Simulation summary

Formula	Symmetry	Case	Functional	Remark	Electron effective mass [electron masses]
Mg3PbSeTe3	Pmm2, No. 25	-	EV93	-	0.56
Ca2O6ScTa	P4/mmm, No. 123	-	DFT (PBEsol)	-	0.57
Se2Sr3Te	P-3m1, No. 164	-	DFT-LDA	-	0.35
N5Nb2Ta	Cmc2_1, No. 36	-	r2SCAN meta-GGA	-	0.45
Au4Rb4SSe3	Imm2, No. 44	-	TASK	-	0.45
Au2CdGeS3Se	Cm, No. 8	-	DFT (PBEsol)	doubtful: the gap is so narrow that the bands may be inverted	0.23
BBr2KO3Zn2	R32, No. 155	-	MS1	-	0.46
LaYV2O8	I-4	-	DFT-LDA	-	1.82
AlGaSb2	Pmm2, No. 25	-	r2SCAN meta-GGA	doubtful	0.15
Pb6STe6Zn	R3m, No. 160	-	r2SCAN meta-GGA	-	0.20
Ge3Si	P-4m2, No. 115	pressure: 2 GPa	LAK	doubtful	0.14
SSe3Sn2	Pmn2_1, No. 31	-	rev-vdW-DF2	doubtful: the gap is so narrow that the bands may be inverted	0.26
CaHfSe3	P-1, No. 2	-	optPBE-vdW	doubtful	0.35
GaO4Rb2Sc	P2/m, No. 10	-	r²SCAN+D3(BJ)	-	0.37
Ga3Al4N7	R3m	-	DFT-LDA	-	0.26
Hg3S2Se	C2/c, No. 15	-	AM05	-	0.32